Simulation summary

Compound  Symmetry  Functional  Result
C13H10N4O  P-1  r2SCAN+rVV10  mean Bader charge (C) 0.36 e; mean Bader charge (H) 0.08 e; mean Bader charge (O) -1.24 e; mean Bader charge (N) -1.07 e
Cs₃Nb₂Cl₉  P6₃/mmc, hexagonal  r2SCAN+rVV10  mean Bader charge (Cs) 0.88 e; mean Bader charge (Nb) 1.79 e; mean Bader charge (Cl) -0.69 e
Ba₆MgCu₂  Immm, orthorhombic  DFT-r2SCAN  mean Bader charge (Ba) 0.75 e; mean Bader charge (Mg) -1.52 e; mean Bader charge (Cu) -1.34 e
Gd₃TaO₇  Cmcm, orthorhombic  DFT-r2SCAN  mean Bader charge (Gd) 2.18 e; mean Bader charge (Ta) 3.02 e; mean Bader charge (O) -1.37 e
BaPtSi  P213  DFT-r2SCAN  mean Bader charge (Ba) 1.28 e; mean Bader charge (Pt) -1.81 e; mean Bader charge (Si) 0.53 e
CaPaV₂O₈  I4̄m2, tetragonal  DFT-r2SCAN  mean Bader charge (Ca) 1.64 e; mean Bader charge (Pa) 2.99 e; mean Bader charge (V) 2.20 e; mean Bader charge (O) -1.13 e
Co₂NiGa  Cmcm, orthorhombic  DFT-r2SCAN  mean Bader charge (Co) 0.02 e; mean Bader charge (Ni) -0.32 e; mean Bader charge (Ga) 0.27 e
Tl2Cu3(AsF6)F6  R-3m  r2SCAN+U+rVV10  mean Bader charge (Tl) 0.90 e; mean Bader charge (Cu) 1.22 e; mean Bader charge (As) 3.25 e; mean Bader charge (F) -0.72 e